With transition-state theory on ωB97M-V//r²SCAN+rVV10 (no better than guessing on published processes), we obtain for the initial uptake of trichloro(cyclopentadienyl)hafnium with no inhibitor on Si(100)-(2×1), with one H on each dimer atom versus amorphous SiO2 with 4.1 OH per nm² (precursor at 10 Pa) (remark: r2SCAN+rVV10 missed its lab check on sticking probabilities; first steps on ideal surfaces, not a film's selectivity; one patch of a glass that a learned potential made; the limits are for a further step that takes 1 s or no time; the slab has a lower form; this approach missed its lab check on selectivity; uptake on H-terminated Si may be too low; uptake on SiO2 may be too low) a lower bound on log10 of the ratio of the uptake rate on H-terminated Si to that on SiO2 at 150 °C of -21.6, a lower bound on log10 of the ratio of the uptake rate on H-terminated Si to that on SiO2 at 250 °C of -19.8, a lower bound on log10 of the ratio of the uptake rate on H-terminated Si to that on SiO2 at 350 °C of -18.6, an upper limit at 150 °C of log10(uptake rate on H-terminated Si / uptake rate on SiO2) of -12.2, an upper limit at 250 °C of log10(uptake rate on H-terminated Si / uptake rate on SiO2) of -9.7 and an upper limit at 350 °C of log10(uptake rate on H-terminated Si / uptake rate on SiO2) of -8.0.